- Cs2AgCuBr6 (space group I4/mmm): r2SCAN+SOC volume 32.1 Å³/atom
- PdSrSb (11-20) surface (space group P-6m2, No. 187), slab thickness = 9.1 Å: r2SCAN+D3(BJ)-ATM+SOC (remark: doubtful: it includes the strain energy of another functional's geometry) surface energy 1.06 J/m2